Simulation summary

Crystal  Space group  Functional  ΔH_f [eV atom⁻¹]
monoclinic TlTeO2F  Cm  r²SCAN+rVV10  -1.32